Simulation summary

## a-In-Zn-O (cation ratio In:Zn = 5:1), O atom (bonded to 4 In; 3.35 Å from the defect) (the higher in coupling of 2 such) at an O vacancy holding one H (charge -1; as H on metal; the missing O was bonded to 3 In; nearest metals In at 1.9 Å, In at 2.0 Å, In at 2.4 Å, In at 2.7 Å and Zn at 4.0 Å)
LAK on r2SCAN geometries results
remark: such values missed their lab check; a learned potential made the glass; the structure isn't a minimum in HSE06; it may ionize in a larger cell; metals trap two of the electrons, and in HSE06 such forms are almost never as stable as charge +1
¹⁷O C_Q: 2.69 MHz